First-principles data

Q: What does DFT-HSE06 give for Zr₂TiPd₂Si₃ in Cmc2₁?
A: The E_f is -1.01 eV atom⁻¹.